First-principles data

formula, symmetry, system, functional, remark, volume [Å³ per atom]
ordered Si0.5Sn0.5, P63/mmc, -, GFN1-xTB (tight binding), doubtful: it relaxed to a cell whose proportions differ from the given one's by over 8%, 18.8
LaNi3PtAl6, Amm2, -, r2SCAN+rVV10, -, 15.4
AgIn5, I4/mcm, under 3 GPa pressure, r2SCAN+D3(BJ), -, 23.1
VCuIn2, P4/mmm, -, N12, -, 16.7